Computed values

Crystal, Space group, Theory, Energy of formation [eV/atom]
Cr2O3(PO4), "P2_1, #4", r²SCAN+U, -2.08
ScFeCo2, "R-3m, #166", DFT-r2SCAN, -0.23
NdGeSi, "Imma, #74", DFT-r2SCAN, -0.65
ordered ZnTe0.75Se0.25, "R3m, #160", DFT-r2SCAN, -0.62
HfSeS, P3m1, HSE06+D3, -1.65
Zn2PI, "I-42d, #122", DFT-HSE06, -0.47
Ti2SnO6, "P-31m, #162", DFT-r2SCAN, -2.81
FeCoSi, "Pnma, #62", DFT-r2SCAN, -0.26
GeSb2O5, "Cmc2_1, #36", DFT-HSE06, -1.38
Sr3Ni4In4, "I-43m, #217", DFT-r2SCAN, -0.33
YbHg2, "P6/mmm, #191", DFT-r2SCAN, -0.49
Ca10V6O25, P-6, DFT-r2SCAN, -3.09
Ni4Ga3Ge, R3, DFT-r2SCAN, -0.36
TlPm2I2, "R-3m, #166", rev-vdW-DF2, -0.97
Y2ZrO5, Pnma, r²SCAN+rVV10, -3.90
Bi2FeO6, "P312, #149", r²SCAN+U, -1.19